Cd15CrSi16N32 (space group P1, No. 1) was studied in r2SCAN (remark: the magnetic order is undecided), where its largest atomic moment equals 3.11 μB, its magnetisation equals 0.06 T and its lead of parallel spins over the best other order equals 0.0 meV per magnetic atom.

The (10-11) surface of W6Mo (space group R-3) was studied in r2SCAN, where its surface energy equals 3.77 J/m2.